Calculated properties

[r2SCAN on HSE06 geometries] m-HfO2, Sr–Cu complex (Sr_Hf–Cu_i), charge +2, spin 1/2, about C1 symmetry, nucleus: Hf with 7 O at 2.02 to 2.29 Å, 3.93 Å from the atom with the most spin (remark: the isotropic part lacks core polarization): A_iso(¹⁷⁷Hf) = 4.55 MHz, ¹⁷⁷Hf dipolar HFC A_dip (A∥ = A_iso + 2A_dip) = 3.17 MHz
[PBEsol on HSE06 geometries] HfZrO4 (Pc), La–W complex (La_Zr–W_Hf), polar orthorhombic phase, Hf and Zr in alternate (001) planes, charge -1, spin 1, about C1 symmetry, nucleus: Hf with 7 O at 2.05 to 2.24 Å, 3.5 Å from the atom with the most spin (remark: hardly checked against measurements for such a metal; the isotropic part lacks core polarization): A_iso(¹⁷⁷Hf) = 6.03 MHz, ¹⁷⁷Hf dipolar HFC A_dip (A∥ = A_iso + 2A_dip) = 0.37 MHz